DFT (PBEsol) run on MgCd2C3N6(010) slab in C2/m, monoclinic, 5.2 Å film finished: ionization potential = 5.08 eV
HSE06@PBE run on NaLiTaNbO6 in R3 finished: calculated energy band gap = 5.10 eV
DFT (PBEsol) run on intermetallic Ni3In2Bi2(001) slab in C2/m, monoclinic, 10.2 Å film finished: workfunction = 4.27 eV
DFT (PBE) run on rock-salt HfN(001) slab in Fm-3m, cubic, 6.8 Å film finished: density of states within about 0.2 eV of the Fermi energy = 0.341 states/eV per atom
MACE-MPA-0 (machine-learned potential) run on Ge2SiC3 in Cm, monoclinic finished: volume per atom = 12.1 Å³ per atom
DFT (PBE) run on HfSnO4 (hafnium tin oxide) in Cmmm, orthorhombic, (100)-oriented surface, 13.4 Å film finished: electron affinity = 6.27 eV
DFT (PBE) run on ordered Ge0.25Si0.75 in P3m1, trigonal, Si_Ge^{×} (site 3 of 3), 48-atom cell, Si-rich (remark: doubtful: it includes the strain energy of another functional's geometry) finished: defect formation enthalpy ΔHf = 0.07 eV
DFT (PBE) run on cubic SrF2(110) slab in Fm-3m, cubic, 8.2 Å film finished: ionization potential = 6.11 eV; vs lab value: SrF2 (Fm-3m): ionisation energy 10.96 eV (printed as work function, counted from valence band top)
DFT (PBE) run on SrPt2 in Fd-3m, neutral O interstitial, 24-atom cell, Pt-rich finished: defect formation enthalpy ΔHf = -0.37 eV
PBE+D3(BJ) run on ordered In0.25Ga0.75Se in P21/m, monoclinic finished: volume per atom = 25.7 Å³ per atom
DFT (r2SCAN) run on Ta5NbN3 (tantalum niobium nitride) in Cm, monoclinic, P_N (site 2 of 2), 1 in 9 finished: density of states within about 0.4 eV of the Fermi energy = 0.389 states/eV per atom
DFT (PBE) run on intermetallic InBi(100) slab in P4/nmm, tetragonal, 12.2 Å film (remark: doubtful: it includes the strain energy of another functional's geometry) finished: surface energy σ = 0.39 J/m2
RPBE run on ordered Sn0.5Ge0.5Te, isolated sheet (remark: doubtful) finished: ionization potential = 3.92 eV
DFT (PBEsol) run on MgPbS2 in Pmmn, (010) surface, 17.1 Å film finished: surface energy σ = 0.19 J/m2
DFT (r2SCAN) run on WO3 in Pm-3m, neutral W vacancy, 32-atom cell finished: average outward displacement of the defect's nearest neighbors = 0.007 Å, largest displacement of a host atom = 0.007 Å
DFT (PBE) run on intermetallic Ti2PtAu in P4/mmm, tetragonal (remark: doubtful: it includes the strain energy of another functional's geometry) finished: formation energy per atom = -0.61 eV per atom
SevenNet-0+D3(BJ) (machine-learned potential) run on GeSiO4 in Pmn21 finished: formation energy per atom = -2.24 eV per atom
MEAM (force field) run on intermetallic MnFe2Ni in P4/mmm, tetragonal (remark: without LO-TO splitting) finished: highest Γ-point phonon frequency = 244 cm⁻¹
DFT (r2SCAN) run on TaNbC (tantalum niobium carbide) in P3m1, trigonal finished: formation energy per atom = -0.68 eV per atom
r2SCAN+D3(BJ) run on In4AlP2As3(100) slab in I-4m2, tetragonal, 8.4 Å film finished: ionization potential = 5.31 eV
DFT (r2SCAN) run on ScInGa2Se6 in P-3m1, neutral Ga-on-Sc antisite, 40-atom cell, from the pure elements (remark: doubtful: it includes the strain energy of another functional's geometry) finished: defect formation enthalpy ΔHf = 2.71 eV
PBE+D3(BJ) run on H2CdO2 in P-3m1, sheet, 1 layer (remark: doubtful) finished: direction-averaged hole mass mh (harmonic mean) = 1.344 m₀
AM05 run on InGaAl2N4 (indium gallium aluminum nitride) in P3m1, trigonal, (11-20)-oriented surface, 6.5 Å film (remark: doubtful: it includes the strain energy of another functional's geometry) finished: surface energy σ = 1.69 J/m2
DFT (PBE) run on L12 Fe3Ni(111) slab in Pm-3m, cubic, 4.1 Å film finished: density of states within about 0.2 eV of the Fermi energy = 1.178 states/eV per atom, degree of spin polarisation around EF = -76.37 %, largest single-site spin moment (m_max) = 2.738 μ_B